Formula & Space group & System & Functional & Remark & Result \\
\hline
InGaZnO$_{4}$ (indium gallium zinc oxide) & P2/m & F–Sn complex (F$_\text{i}$–Sn$_\text{Ga}$), Ga and Zn ordered in rows, charge +1, spin 1/2, about Cs symmetry, nucleus: Zn with 4 O at 1.96 to 1.99 Å, 3.53 Å from the atom with the most spin, mean of 2 alike & HSE06 & the isotropic part lacks core polarization & isotropic hyperfine coupling constant of ⁶⁷Zn -8.93 MHz; b(⁶⁷Zn) (hyperfine convention A∥ = a + 2b) -0.86 MHz \\
GaAs (gallium monoarsenide) & - & As-on-Ga antisite defect, in its lowest form at each charge & DD-r²SCAN & - & principal value of the isotropic elastic dipole tensor, P, for q = +2 and E$_{F}$ = E$_{VBM}$ (positive = expansive) 3.2 eV \\
single gas-phase pair of neutral Zn and Ag atoms & - & lowest electronic state found & scalar-relativistic r²SCAN & - & gap from the lowest to the next electron configuration found with the atoms 0.35 Å apart 0.42 eV; gap from the lowest to the next electron configuration found with the atoms 0.4 Å apart 0.34 eV; gap from the lowest to the next electron configuration found with the atoms 0.45 Å apart 0.85 eV; gap from the lowest to the next electron configuration found with the atoms 0.5 Å apart 0.16 eV; gap from the lowest to the next electron configuration found with the atoms 0.7 Å apart 0.87 eV; gap from the lowest to the next electron configuration found with the atoms 0.8 Å apart 0.09 eV \\
amorphous multicomponent oxide with In, Ga and Zn cations in a mole ratio of 2:1:2 & - & In atom (bonded to 5 O at 2.07 to 2.32 Å), defect-free, quenched sample 1 & LAK on r²SCAN geometries & such values missed their lab check, which had only other elements; a learned potential made the glass & ¹¹⁵In quadrupolar coupling constant C_Q 246 MHz \\
Hf$_{0.5}$Zr$_{0.5}$O$_{2}$:(Ga,Nb) in the polar Pca2₁ phase, on 12.5% and 12.5% of cation sites respectively & - & stress-free, one quasi-random Hf12Zr12Ga4Nb4O64 cell, single domain, axis 1 the long one and 3 along the polarization as counted from fluorite & PBEsol & not checked against measurements; uncertain, as one strain is very soft; functionals disagree widely & piezoelectric coefficient d$_{33}$ -2.1 pm/V \\
gaseous MnI(CO)3 & - & name: tricarbonyliodomanganese & ωB97M-V//ωB97X-D3(BJ) & not checked against measurements; a ground state's spin is unsure & electron affinity (adiabatic) 2.07 eV \\
Pd4 Sc5 Si6 & Immm & r2SCAN structure, axes a < b < c & r²SCAN with spin–orbit coupling & - & ⟨v$_{F}$⟩ 3.61 ×10⁵ m/s \\
B-B bond scission in adsorbed B2 to give 2 B* on Ir(111) & - & - & RPBE//rev-vdW-DF2 & - & transition-state energy relative to the adsorbed reactant 0.76 eV \\
Y,Ga-codoped t-Hf$_{0.5}$Zr$_{0.5}$O$_{2}$ (P42/nmc) with 6.25% Y and 6.25% Ga on the cation sublattice and 3.12% of O sites vacant for charge compensation & - & stress-free, one quasi-random Hf14Zr14Y2Ga2O62 cell & r²SCAN+rVV10 & the tetragonal cell is distorted, and is tetragonal only on average; the cell is held, and may deform if free & mean Born dynamical charge of Y 3.96 e; mean Born dynamical charge of Hf 5.20 e; mean Born dynamical charge of Zr 5.31 e; mean Born dynamical charge of Ga 3.27 e; mean Born dynamical charge of O -2.61 e \\
the gas-phase dissociative ionization e⁻ + SeMe(SH) → Se(SH)⁺ + CH3 + 2 e⁻ & - & - & CCSD(T)//ωB97X-D3(BJ) & not checked against measurements; a ground state's spin is unsure & reaction threshold energy from thermochemistry at 0 K 11.48 eV \\
free-standing (111) slab of polar orthorhombic (Pca21) Hf$_{0.5}$Zr$_{0.5}$O$_{2}$ with 5 cation layers & - & polar axis c, Hf and Zr in alternate planes, with 4 × (O replaced by 2 F) on each face per 45 Å² cell & r²SCAN on r²SCAN+rVV10 geometries & not checked against measurements & parent-crystal ΔE vs. bulk monoclinic (P21/c) 54.6 meV per cation; vacuum level (VL) offset of the +P face with respect to the −P face -0.69 eV \\
surface reaction MoO(NH$_{2}$)Cl(ads) → MoO(HCl)(NH)(ads) on Mo/N-terminated β-Mo$_{2}$N(001) & - & - & harmonic transition-state theory on optB88-vdW//rev-vdW-DF2 & the same calculation in rev-vdW-DF2 missed its lab check on barriers & log10 of the forward rate coefficient in s⁻¹ at 200 °C -16.2; log10 of the forward rate coefficient in s⁻¹ at 300 °C -10.8; log10 of the forward rate coefficient in s⁻¹ at 400 °C -7.1; log10 of the reverse rate constant in s⁻¹ at 300 °C 3.1 \\
hydroxylated m-ZrO$_{2}$($\bar{1}$11) slab carrying 4.5 bridging OH per nm² & - & reaction butanal → C4H8O* (in which its C bonds to the surface's O), 1.33 nm² cell, gas at 10 Pa & transition-state theory on HSE06-D3(BJ)//r²SCAN+rVV10 & r2SCAN+rVV10 missed its lab check on sticking probabilities; a higher saddle may lie on the way; includes a rearrangement of the surface; no saddle was found & log10 of the forward turnover frequency in s⁻¹ at 250 °C, neglecting the reverse reaction 4.4 \\
the gas-phase reaction In(OEt) → In(OH) + C2H4 & - & - & r²SCAN-D4//PBE0-D3(BJ) & not checked against measurements & enthalpy of reaction at 298 K 61.0 kJ/mol \\
GaN (gallium mononitride) & - & Ga-on-N antisite defect, charge +3, spin 1/2, about Cs symmetry, nucleus: Ga with 3 N at 1.88 to 1.93 Å and 1 Ga at 2.38 Å, 2.38 Å from the atom with the most spin & HSE06 & this charge is never the stable one; the isotropic part lacks core polarization & ⁶⁹Ga isotropic hyperfine coupling 104 MHz; b(⁶⁹Ga) (axial hf term, A∥ = a + 2b) 45.6 MHz \\
amorphous In-Ga-Zn oxide (In:Ga:Zn = 3:1:1) & - & Ga atom (with a share of the trapped electrons; neighbours O at 1.86, 1.93 and 1.95 Å; nearest metal In at 2.69 Å; 2.95 Å from the defect) at interstitial H (charge -1; as a hydroxyl; nearest metals In at 2.4 Å, In at 2.5 Å, In at 2.9 Å, Ga at 2.9 Å and Ga at 3.3 Å) & r2SCAN & such values missed their lab check; a learned potential made the glass; metals trap two of the electrons, and in HSE06 such forms are almost never as stable as charge +1 & NQCC C_Q for Ga-71 -12.5 MHz; quadrupolar asymmetry 0.26 \\
a-Si$_{3}$N$_{4}$ with 4.3 NH$_{2}$/nm² and 4.3 NH/nm² & - & reaction [C4H7O2]* + HfCl4 → Cl* + [C4H7O2]HfCl3 at a full inhibitor layer of butanoic acid (bound by nPrCOOH + NH2* → C4H7O2* + NH3; 4.3 per nm²), 1.16 nm² cell, gas at 10 Pa & transition-state theory on rev-vdW-DF2//r²SCAN+rVV10 & not checked against measurements; a higher saddle may lie on the way; an unconfirmed saddle; its edge-sharing tetrahedra may be unusually reactive; one patch of a glass that a learned potential made; the separated products may be too high; the slab has a lower form; with estimated vibrations & log10(net TOF / s⁻¹) at 150 °C, without competing reactions -25.2; log10(net TOF / s⁻¹) at 250 °C, without competing reactions -20.7; log10(net TOF / s⁻¹) at 350 °C, without competing reactions -17.7 \\
CoSi$_{2}$ (cobalt disilicide) & Fm$\bar{3}$m & Mg substitutional on Co, rich limits set by the pure elements or spontaneous vacancies, ignoring other compounds & RPBE on r²SCAN geometries & not checked against measurements & E$_{sol}$(Mg), Co-rich, μ_Mg = E$_{bulk}$(Mg) 3.51 eV; E$_{sol}$(Mg), Si-rich, μ_Mg = E$_{bulk}$(Mg) 2.27 eV \\
bare Mo(110) & - & ordered monolayer of the thiol C12H10S (R-SH → RS* + ½ H2, R = biphenyl-4-yl), 3.58 molecules per nm², 1 per cell & rev-vdW-DF2 & this kind of calculation missed its lab check & adlayer thickness from the outermost atom of the uncoated surface to that of the adsorbates, disregarding hydrogen 8.3 angstrom \\
SiO$_{2}$ (silicon(IV) oxide) & P3$_{1}$21 & (0001) face, α-quartz structure, 16.2 Å slab, cut between atomic planes 0.54 Å apart, with O outermost on both sides, reconstructed in a cell of 4.91 × 8.51 Å, for the Si atom 0.70 Å below the outermost atom & r2SCAN & may depend on the slab's thickness; the slab may have begun to change phase, so it may depend on the thickness & net Bader charge 3.25 e; closest Si-O contact 1.609 angstrom \\
gaseous Sc(Me-amd)3 & - & 10 Pa in 100 Pa of N2, Me-amd: N,N'-dimethylacetamidinate & unimolecular rate theory on r²SCAN-D4//PBE0-D3(BJ) & the same calculation in ωB97M-V missed its lab check on main-group rates & common logarithm of the upper bound to the total one-step unimolecular thermal decomposition rate in s⁻¹ at 100 °C -19.0; common logarithm of the upper bound to the total one-step unimolecular thermal decomposition rate in s⁻¹ at 200 °C -11.3; common logarithm of the upper bound to the total one-step unimolecular thermal decomposition rate in s⁻¹ at 300 °C -6.2; common logarithm of the upper bound to the total one-step unimolecular thermal decomposition rate in s⁻¹ at 400 °C -2.5; minimum possible temperature for the overall single-step unimolecular decomposition rate to reach 0.01 s⁻¹ 415 °C \\
dissociation of C$_{2}$H$_{6}$* into C$_{2}$H$_{5}$* and H* on the Si-terminated TiSi(210) surface (lattice parameters b < c < a) & - & - & harmonic transition-state theory on rev-vdW-DF2 & this method missed its lab check on barriers & log10 of the forward rate coefficient in s⁻¹ at 200 °C 2.1; log10 of the forward rate coefficient in s⁻¹ at 300 °C 3.9; log10 of the forward rate coefficient in s⁻¹ at 400 °C 5.1; log10(k$_{rev}$/s⁻¹) at 300 °C, per site at unit coverages 8.0; log10 of the reactive uptake coefficient per gas-surface collision at T = 300 °C -8.1 \\
gaseous Sn(OH)4 & - & name: tetrahydroxotin & CCSD(T)//ωB97X-D3(BJ) & not checked against measurements & ionization energy without geometry relaxation 11.82 eV; adiabatic IP 10.82 eV; vertical electron affinity 0.31 eV; electron affinity (adiabatic) 0.98 eV; anion VDE 2.72 eV \\
c-boron monoarsenide & - & Fe substitutional on B, charge +1, no free-carrier scattering, 1e20 defects/cm³ & HSE06 (partly with r²SCAN force constants) + T-matrix and Boltzmann transport & the same calculation in r2SCAN missed its lab check on dopants that give free carriers; from a small supercell, whose images affect the defect strongly & lattice thermal conductivity κ$_{L}$ at 300 K in the mass-only approximation for defect scattering 348 W/mK; phonon thermal conductivity at 300 K with defect-induced force-constant changes but no mass difference 204 W/mK \\
the aqueous cleavage of the Si-O bond of Si(OSiH3)F2-OSiH3 (a cluster model of SiO2) by HF & - & 6 further explicit waters, etchant at 1 mol/L, an alternative to the lowest path found, associative path & PBE0-D3(BJ)/SMD//B3LYP-D4 & this method missed its lab check & activation free energy at 25 °C (largest rise from the reactants or any earlier minimum) 56.2 kJ/mol \\
polar orthorhombic (Pca21) ZrO2 with Si on 6.25% of the cation sites & - & (111) film at +1% biaxial strain, one quasi-random Zr30Si2O64 cell, uniform polarization reversal through the tetragonal structure & r²SCAN+rVV10 & the polar phase is strongly distorted & mean anion displacement between the two polarization states, relative to the cations 0.442 angstrom; average effective charge carried by an anion during switching -1.96 e \\
NiSi$_{2}$ (nickel disilicide) & - & (553) face, fluorite structure, unreconstructed, terrace ending in a whole Si-Ni-Si layer, vicinal to (111), third lowest-energy edge termination in PBEsol at midway chemical potentials, whose least coordinated atom is Si with 4 neighbours, with 1 more Si atom per period than the crystal and its terraces would have & RPBE on rescaled PBEsol geometries & not checked against measurements & surface energy γ (chemical potentials midway between the pure elements' limits) 1.11 J/m^2 \\
Ge(100)-(2×1), with one Cl on each dimer atom & - & etch step (*Ge)GeCl3 + H(g) → *Ge• + GeHCl3(g) (H• breaking the last Ge-Ge back bond; once the site has reacted with 2 Cl2), 1.28 nm² cell & HSE06-D3(BJ)//r²SCAN+rVV10 & this method missed its lab check on barriers; includes the strain of a crowded layer; semilocal DFT tends to lower or remove radicals' barriers & activation energy from the adsorbed state 0.32 eV; energy of the transition state relative to the isolated reactants 0.30 eV; energy barrier of the back reaction from the adsorbed products 3.35 eV; overall barrier including desorption (largest rise from any state to a later one) 0.41 eV \\
gaseous AlCl2(NHtBu) & - & name: (tert-butylamido)dichloroaluminium & ωB97M-V//ωB97X-D3(BJ) & not checked against measurements & adiabatic IP 8.64 eV; electron affinity (adiabatic) 0.59 eV; anion VDE 1.87 eV \\
aqueous conversion of [YF3(OH)(H2O)2]⁻ (distorted octahedral, singlet) to [YF3(OH)(H2O)]⁻ (trigonal bipyramidal, singlet) & - & balanced by liquid water & ωB97M-V/SMD//B3LYP-D4 with no outer waters & not checked against measurements & ΔG°(25 °C) 6.7 kJ/mol \\
vacancy-compensated Mg-doped Pca2₁ HfO$_{2}$, Mg on 3.12% of cation sites and vacancies on 1.56% of O sites & - & (001) film at -3% biaxial strain, one quasi-random Hf31MgO63 cell, single domain, axis 1 the long one and 3 along the polarization as counted from fluorite & LDA & not checked against measurements & d$_{33}$,f along the film normal -0.94 pm/V \\
Pt9 Sc5 Si7 & P$\bar{6}$ & r2SCAN structure & LAK + Boltzmann transport with a constant mean free path & the same calculation in r2SCAN missed its lab check; so anisotropic that a polycrystal's value can lie far from the mean & initial slope dρ_H/dB of the ordinary Hall resistivity for B ∥ a at 295 K (negative if electron-like) 30.2 ×10⁻¹⁰ m³/C; ordinary Hall coefficient R$_{0}$ in the low-field limit (T = 295 K, H ∥ c, negative for electrons) -27.0 ×10⁻¹⁰ m³/C; orientation-averaged normal Hall coefficient at 295 K (low field, negative for n-type conduction) 11.2 ×10⁻¹⁰ m³/C \\